First-principles data

PBEsol + transition-state theory with r2SCAN vibrations gives orthorhombic iridium monosilicide (IrSi) [Pnma] (stoichiometric compound) (remark: the same calculation in r2SCAN missed its lab check on diffusion in compounds; the perfect crystal would probably distort at 0 K; a lower path may exist; the crystal distorts easily, so it may depend on the cell; may not be converged with the cell's size) a Arrhenius activation energy at 300 °C of the net-transport (not tracer) diffusivity of Si (along c) of 3.44 eV, a log10 of the net-transport (not tracer) diffusivity of Si in cm²/s at 100 °C (along c) of -49.9, a log10 of the net-transport (not tracer) diffusivity of Si in cm²/s at 300 °C (along c) of -33.7 and a log10 of the net-transport (not tracer) diffusivity of Si in cm²/s at 400 °C (along c) of -29.2.
PBEsol + transition-state theory with r2SCAN vibrations gives Ru2Si [Pnma] (0.2 at.% excess Si) (remark: the same calculation in r2SCAN missed its lab check on diffusion in compounds; a lower path may exist) a Arrhenius activation energy at 300 °C of the net-transport (not tracer) diffusivity of Si (along b) of 2.50 eV, a log10 of the net-transport (not tracer) diffusivity of Si in cm²/s at 100 °C (along b) of -39.6, a log10 of the net-transport (not tracer) diffusivity of Si in cm²/s at 300 °C (along b) of -27.8 and a log10 of the net-transport (not tracer) diffusivity of Si in cm²/s at 400 °C (along b) of -24.5.
PBEsol + transition-state theory with r2SCAN vibrations predicts that orthorhombic zirconium disilicide (ZrSi$_2$) [Cmcm] (stoichiometric compound) (remark: the same calculation in r2SCAN missed its lab check on diffusion in compounds; a lower path may exist) has a Arrhenius activation energy at 300 °C of the net-transport (not tracer) diffusivity of Si (along c) of 1.62 eV, a log10 of the net-transport (not tracer) diffusivity of Si in cm²/s at 100 °C (along c) of -24.2, a log10 of the net-transport (not tracer) diffusivity of Si in cm²/s at 300 °C (along c) of -16.6 and a log10 of the net-transport (not tracer) diffusivity of Si in cm²/s at 400 °C (along c) of -14.4.
r2SCAN + transition-state theory with r2SCAN vibrations predicts that ScSi [Cmcm] (0.2 at.% excess Sc) (remark: this method missed its lab check on diffusion in compounds; a lower path may exist) has a Arrhenius activation energy at 300 °C of the net-transport (not tracer) diffusivity of Si (along a) of 3.31 eV, a log10 of the net-transport (not tracer) diffusivity of Si in cm²/s at 100 °C (along a) of -46.8, a log10 of the net-transport (not tracer) diffusivity of Si in cm²/s at 300 °C (along a) of -31.2, a log10 of the net-transport (not tracer) diffusivity of Si in cm²/s at 400 °C (along a) of -26.9, a prefactor of the net-transport (not tracer) diffusivity of Si (along a) of 0.007 cm²/s and an activation volume of the net-transport (not tracer) diffusivity of Si (along a) of 0.90 atomic volumes.
PBEsol + transition-state theory with r2SCAN vibrations gives orthorhombic zirconium monosilicide (ZrSi) [Cmcm] (off-stoichiometric, +0.2 at.% Si) (remark: the same calculation in r2SCAN missed its lab check on diffusion in compounds; a lower path may exist) a Arrhenius activation energy at 300 °C of the net-transport (not tracer) diffusivity of Si (along b) of 4.07 eV, a log10 of the net-transport (not tracer) diffusivity of Si in cm²/s at 100 °C (along b) of -60.2, a log10 of the net-transport (not tracer) diffusivity of Si in cm²/s at 300 °C (along b) of -41.0 and a log10 of the net-transport (not tracer) diffusivity of Si in cm²/s at 400 °C (along b) of -35.7.
RPBE + transition-state theory with r2SCAN vibrations predicts that hexagonal dipalladium silicide (Pd$_2$Si) [P$\bar{6}$2m] (stoichiometric compound) (remark: the same calculation in r2SCAN missed its lab check on diffusion in compounds; a lower path may exist; may depend on the cell's size; the crystal distorts easily, so it may depend on the cell) has a Arrhenius activation energy at 300 °C of the net-transport (not tracer) diffusivity of Si (in the basal plane) of 2.76 eV.
PBEsol + transition-state theory with r2SCAN vibrations gives orthorhombic nickel monosilicide (NiSi) [Pnma] (off-stoichiometric, +0.2 at.% Si) (remark: the same calculation in r2SCAN missed its lab check on diffusion in compounds; a lower path may exist) a Arrhenius activation energy at 300 °C of the net-transport (not tracer) diffusivity of Si (along a) of 2.14 eV, a log10 of the net-transport (not tracer) diffusivity of Si in cm²/s at 100 °C (along a) of -34.0, a log10 of the net-transport (not tracer) diffusivity of Si in cm²/s at 300 °C (along a) of -23.7 and a log10 of the net-transport (not tracer) diffusivity of Si in cm²/s at 400 °C (along a) of -20.9.
PBEsol + transition-state theory with r2SCAN vibrations gives orthorhombic hafnium monosilicide (HfSi) [Pnma] (off-stoichiometric, +0.2 at.% Si) (remark: the same calculation in r2SCAN missed its lab check on diffusion in compounds; a lower path may exist) a Arrhenius activation energy at 300 °C of the net-transport (not tracer) diffusivity of Si (along a) of 4.12 eV, a log10 of the net-transport (not tracer) diffusivity of Si in cm²/s at 100 °C (along a) of -57.1, a log10 of the net-transport (not tracer) diffusivity of Si in cm²/s at 300 °C (along a) of -37.7 and a log10 of the net-transport (not tracer) diffusivity of Si in cm²/s at 400 °C (along a) of -32.3.
PBEsol + transition-state theory with r2SCAN vibrations gives tetragonal dihafnium silicide (Hf$_2$Si) [I4/mcm] (off-stoichiometric, +0.2 at.% Hf) (remark: the same calculation in r2SCAN missed its lab check on diffusion in compounds; a lower path may exist) a Arrhenius activation energy at 300 °C of the net-transport (not tracer) diffusivity of Si (along c) of 2.12 eV, a log10 of the net-transport (not tracer) diffusivity of Si in cm²/s at 100 °C (along c) of -31.2, a log10 of the net-transport (not tracer) diffusivity of Si in cm²/s at 300 °C (along c) of -21.2 and a log10 of the net-transport (not tracer) diffusivity of Si in cm²/s at 400 °C (along c) of -18.5.
PBEsol + transition-state theory with r2SCAN vibrations predicts that tetragonal ditantalum silicide (Ta$_2$Si) [I4/mcm] (stoichiometric compound) (remark: the same calculation in r2SCAN missed its lab check on diffusion in compounds; a lower path may exist) has a Arrhenius activation energy at 300 °C of the net-transport (not tracer) diffusivity of Si (along c) of 3.90 eV, a log10 of the net-transport (not tracer) diffusivity of Si in cm²/s at 100 °C (along c) of -53.0, a log10 of the net-transport (not tracer) diffusivity of Si in cm²/s at 300 °C (along c) of -34.6 and a log10 of the net-transport (not tracer) diffusivity of Si in cm²/s at 400 °C (along c) of -29.5.
PBEsol + transition-state theory with r2SCAN vibrations gives orthorhombic hafnium disilicide (HfSi$_2$) [Cmcm] (off-stoichiometric, +0.2 at.% Si) (remark: the same calculation in r2SCAN missed its lab check on diffusion in compounds; a lower path may exist) a Arrhenius activation energy at 300 °C of the net-transport (not tracer) diffusivity of Si (along b) of 3.00 eV, a log10 of the net-transport (not tracer) diffusivity of Si in cm²/s at 100 °C (along b) of -40.8, a log10 of the net-transport (not tracer) diffusivity of Si in cm²/s at 300 °C (along b) of -26.7 and a log10 of the net-transport (not tracer) diffusivity of Si in cm²/s at 400 °C (along b) of -22.8.